When ZrS2 (P63mc, hexagonal) ((0001)-plane biaxial strain: +0.5%) is calculated with r2SCAN+D3(BJ), the calculated minimum direct band gap is 1.790 eV.

When Cd2ZnS3 (P3m1) is calculated with hybrid DFT (HSE06), the calculated minimum direct band gap is 2.330 eV.

We ran HLE16 on C12H14N4O2 (P21/c) and found that its calculated minimum direct band gap is 3.259 eV.

We ran AM05 on BaCaAl4Se4Te4 (C222, orthorhombic) and found that its calculated minimum direct band gap is 2.479 eV.

When YbLa2O4I (P4/mmm, tetragonal) is calculated with hybrid DFT (HSE06) (remark: 4f levels left out), the calculated minimum direct band gap is 3.929 eV.

We ran hybrid DFT (HSE06) on Mg2AlBiO6 (R3, rhombohedral) ((0001)-plane biaxial strain: -0.8%) and found that its calculated minimum direct band gap is 3.387 eV, its strain energy is 1.850 meV atom⁻¹ and its average of the two in-plane principal stresses (tension taken as positive) is -3.171 GPa.

When ScAl6GaN8 (P3m1, trigonal) is calculated with LDA (VWN), the calculated minimum direct band gap is 2.925 eV.

When Cu2HPSe4 (P1, triclinic) is calculated with PBEsol+D3(BJ), the calculated minimum direct band gap is 0.531 eV.

We ran hybrid DFT (HSE06) on SrN6 (Fddd) and found that its calculated minimum direct band gap is 4.940 eV.

We ran DD-r2SCANH on MgLi2PbS4 (I-42m, tetragonal) and found that its calculated minimum direct band gap is 2.688 eV.

We ran DFT (PBEsol) on Rb2CuAuC4 (P4/mmm, tetragonal) and found that its calculated minimum direct band gap is 1.899 eV.

We ran DFT (PBEsol) on calcium ferrite-type CaAl2O4 (Pnma) (+3% biaxial strain in the (001) plane, other dimensions held) and found that its calculated minimum direct band gap is 4.901 eV.

We ran DD-RSH-CAM on K2CdSnBr6 (R3, rhombohedral) and found that its calculated minimum direct band gap is 3.801 eV.

We ran hybrid DFT (HSE06) on Al3GaBP5 (Cm, monoclinic) (-2% axial strain in the [001] direction) and found that its calculated minimum direct band gap is 1.748 eV, its strain energy is 2.805 meV atom⁻¹ and its stress along the uniaxial loading direction (positive for tension) is -2.371 GPa.

When ScGaO3 (Pmn21, orthorhombic) is calculated with r2SCANh, the calculated minimum direct band gap is 4.485 eV.

When Al7As4Sb3 (R3, rhombohedral) (+0.8% axial strain in the [0001] direction) is calculated with mTASK, the calculated minimum direct band gap is 2.939 eV.